gas-phase reaction Ru(CH3O)F4 + CH3OH → Ru(CH3O)2F3 + HF; collision-limit rate theory on ωB97M-V//ωB97X-D3(BJ) (remark: this method missed its lab check on rates; no saddle was found, and the real rate may be far lower; a ground state's spin is unsure; needs a change of spin, so may be far slower); log10 of an upper bound on the reaction probability per collision (200 °C, quartet path, high-pressure limit) -0.1; log10 of an upper bound on the reaction probability per collision (300 °C, quartet path, high-pressure limit) -0.1; log10 of an upper bound on the reaction probability per collision (400 °C, quartet path, high-pressure limit) -0.2
gas-phase reaction WH3Br2 + H2 → WH4Br + HBr; collision-limit rate theory on ωB97M-V//ωB97X-D3(BJ) (remark: this method missed its lab check on rates; no saddle was found, and the real rate may be far lower; strong spin-orbit coupling is left out); decadic logarithm of an upper limit on the probability that a collision results in reaction at 100 °C in the high-pressure limit -19.0; decadic logarithm of an upper limit on the probability that a collision results in reaction at 200 °C in the high-pressure limit -14.8; decadic logarithm of an upper limit on the probability that a collision results in reaction at 300 °C in the high-pressure limit -12.1; decadic logarithm of an upper limit on the probability that a collision results in reaction at 400 °C in the high-pressure limit -10.2
exchange reaction ScH2Br(g) + BH3(g) → ScH3(g) + BH2Br(g); collision-limit rate theory on ωB97M-V//ωB97X-D3(BJ) (remark: not checked against measurements; no saddle was found, and the real rate may be far lower; the pair may be trapped as a complex); decadic logarithm of an upper limit on the probability that a collision results in reaction at 100 °C in the high-pressure limit -19.8; decadic logarithm of an upper limit on the probability that a collision results in reaction at 200 °C in the high-pressure limit -15.7; decadic logarithm of an upper limit on the probability that a collision results in reaction at 300 °C in the high-pressure limit -13.0; decadic logarithm of an upper limit on the probability that a collision results in reaction at 400 °C in the high-pressure limit -11.1